DFT results

compound  space group  system  theory  remark  solution energy (against bulk Ta and bulk Al) [eV]
IrAl intermetallic  Pm-3m, No. 221  Ta<sub>Al</sub>  optB86b-vdW on r2SCAN geometries  not checked against measurements; may not be converged with the cell's size  1.85